Pollmann-Büttner model on r2SCAN+rVV10, with the ions' screening predicts that AcKS₂ in R3̄m has a direct exciton binding energy including phonon screening of 0.2096 eV and a radius of the direct exciton with lattice screening of 4.8 angstrom.
Pollmann-Büttner model on r2SCAN, with the ions' screening gives Ga₃Mg₃N₅ in P2₁/c a direct exciton binding energy including phonon screening of 0.0194 eV and a radius of the direct exciton with lattice screening of 31.2 angstrom.